Q: What does rMS-RPBEl give for Co1 Fe3 Ni1 Pd1 (P4mm, no. 99)?
A: The net magnetization is 1.9 Bohr magnetons per atom.